Y2ZnTe4 (Pnma, No. 62) was studied in r2SCAN+rVV10, where its calculated band gap equals 1.28 eV. Within HSE06, C11H8FNO (P-1, No. 2) is found to have a calculated band gap of 3.41 eV. Ir3Ga (I4/mmm) was studied in HSE06, where its calculated band gap equals 0.00 eV. Within r2SCAN, MoNi2Pd6 (C2/m) is found to have a calculated band gap of 0.00 eV. In the lab, MgTi2O5 (pseudobrookite, Cmcm) shows a band gap of 3.4 eV. Within HSE06, MgTi2O5 (P21, No. 4) is found to have a calculated band gap of 4.63 eV. CsAgRhF6 (P312, No. 149) was studied in r2SCAN, where its calculated band gap equals 0.24 eV. Within r2SCAN, CdReO4F (C2/m) is found to have a calculated band gap of 4.12 eV. MnCoP6 (C2/m, No. 12) was studied in HSE06, where its calculated band gap equals 0.00 eV. Within r2SCAN, Gd2Co2Al (Immm) is found to have a calculated band gap of 0.00 eV. Within r2SCAN+rVV10, RaZnS2 (Cmcm, No. 63) is found to have a calculated band gap of 2.30 eV. natalyite (NaVSi2O6) was studied in HSE06, where its calculated band gap equals 3.36 eV. KLaTe4 (P4/nbm, No. 125) was studied in HSE06, where its calculated band gap equals 0.99 eV.